formula	space group	case	theory	remark	result
BaCa(O2)2	P-1	-	HSE	-	high-frequency relative permittivity 3.10; refraction index 1.76; birefringence 0.109; below-bandgap Fresnel reflectance 0.076; α_el 8.91 Å³ per formula unit
SrCaLaBiO6	Pc, #7	-	r²SCAN	signs depend on the cell's orientation	r13^ion 2.62 pm/V; r23^ion -2.44 pm/V; r11^ion 2.28 pm/V; r31^ion -2.20 pm/V; r42^ion -1.63 pm/V; r51^ion 1.43 pm/V
SrRh2(SeO3)4	P2/m	holes	HSE06 + SOC	-	(S²σ/τ)_max at T = 300 K 9.7 ×10¹⁰ W/(m K² s); (S²σ/τ)_max at T = 600 K 14 ×10¹⁰ W/(m K² s); (S²σ/τ)_max at T = 900 K 17 ×10¹⁰ W/(m K² s)
Ag2Ga2Te3Se	C2, #5	conduction electrons	r²SCAN + SOC	The undoped crystal's own electrons and holes change the coefficient by 10 μV/K or more up to 10¹⁸ per cm³ at 900 K, and the second set's often at heavier doping and lower temperature too. Those values hang on the gap, and on giving electrons and holes the same relaxation time. r2SCAN usually makes a gap too narrow. HSE06 gives these bands a gap of 1.11 eV	thermopower S with 1e+18 carriers/cm³ at 600 K -280 uV/K; thermopower S with 1e+19 carriers/cm³ at 600 K -119 uV/K; thermopower S with 1e+20 carriers/cm³ at 600 K -60 uV/K
BaCl2·H2O	Pnma, #62	conduction electrons	r²SCAN + SOC	-	(S²σ/τ)_max at T = 300 K subject to abs(S) ≥ 100 μV/K 4.1 ×10¹⁰ W/(m K² s)
CaCo3(CO3)4	P1, #1	-	r²SCAN+U	has imaginary modes	wavenumber of the most imaginary phonon mode -29 cm^-1; maximum phonon frequency 1598 cm^-1; highest Γ-point LO phonon wavenumber 1590 cm^-1
GaAl4Sb5	Imm2	-	r²SCAN and r²SCAN+rVV10	-	static ε_r 12
Ag2HgSiSe2S2	Fmm2	-	r²SCAN	-	maximum phonon frequency 511 cm^-1; highest Γ-point LO phonon wavenumber 511 cm^-1; average phonon frequency 168 cm^-1; Debye temperature from the first moment of the phonon density of states 323 K; largest phonon band gap 70 cm^-1; zero-point energy 31.3 meV per atom
Sr2CeO4	Pbam	holes	HSE06 + SOC	-	(S²σ/τ)_max at T = 300 K 5.9 ×10¹⁰ W/(m K² s); (S²σ/τ)_max at T = 600 K 8.5 ×10¹⁰ W/(m K² s); (S²σ/τ)_max at T = 900 K 8.2 ×10¹⁰ W/(m K² s)
BaTb2S4	Pnma, #62	600 K	r²SCAN+rVV10	-	κ_L,a 1.3 W/m·K; phonon thermal conductivity along b 2.6 W/m·K; c-axis lattice thermal conductivity 1.4 W/m·K
Cr2UO6	P-31m, #162	600 K	r²SCAN+U	-	κ_L,a 11 W/m·K; phonon thermal conductivity along b 11 W/m·K; c-axis lattice thermal conductivity 12 W/m·K
Cu2ZnSiTe2Se2	Fmm2, #42	-	r²SCAN	-	elastic constant C44 38.5 GPa; elastic constant C55 39.9 GPa; elastic constant C66 18.6 GPa